First-principles data

* Ti_Si in ScSi(010) (Sc-terminated, site depth 5.4 Å), axes c < a < b: RPBE on rescaled rev-vdW-DF2 geometries (remark: the same calculation in rev-vdW-DF2 missed its lab check on pure metals; run without spin, though it may be magnetic) E_f(Ti_Si) with respect to solid Ti and Si 3.00 eV
* C in place of one Si atom in the top plane of the Si-terminated MnP-type RhSi(011) surface, lattice constants ordered b < a < c: BEEF-vdW on rescaled rev-vdW-DF2 geometries (remark: the same calculation in rev-vdW-DF2 missed its lab check on pure metals) reaction energy for C substitution on the Si site, consuming CH4(g) and producing 2 H2(g) and Si(s) 4.15 eV, energy change on moving the impurity to this site from an equivalent site 4.2 Å below the surface -0.90 eV